HI adsorbate on Mo(111) | rev-vdW-DF2 (remark: this method missed its lab check on binding energies) | ΔG_ads (harmonic approximation, 200 °C, 10 Pa) 0.28 eV | ΔG_ads (harmonic approximation, 300 °C, 10 Pa) 0.50 eV | ΔG_ads (harmonic approximation, 400 °C, 10 Pa) 0.72 eV
CH3OH adsorbate on Ru(0001) | optB88-vdW//rev-vdW-DF2 (remark: the same calculation in rev-vdW-DF2 missed its lab check on binding energies) | ΔG_ads (harmonic approximation, 200 °C, 10 Pa) 0.40 eV | ΔG_ads (harmonic approximation, 300 °C, 10 Pa) 0.63 eV | ΔG_ads (harmonic approximation, 400 °C, 10 Pa) 0.86 eV
MoOCl on the Mo/Si-terminated (110) surface of tetragonal MoSi2 | r2SCAN+rVV10//rev-vdW-DF2 (remark: the same calculation in rev-vdW-DF2 missed its lab check on binding energies) | ΔG_ads (harmonic approximation, 200 °C, 10 Pa) -3.86 eV | ΔG_ads (harmonic approximation, 300 °C, 10 Pa) -3.56 eV | ΔG_ads (harmonic approximation, 400 °C, 10 Pa) -3.27 eV
TiI3 on the Si/Ti-terminated C54 TiSi2(131) surface (a < b < c setting) | rev-vdW-DF2 (remark: this method missed its lab check on binding energies) | ΔG_ads (harmonic approximation, 200 °C, 10 Pa) -3.17 eV | ΔG_ads (harmonic approximation, 300 °C, 10 Pa) -2.88 eV | ΔG_ads (harmonic approximation, 400 °C, 10 Pa) -2.59 eV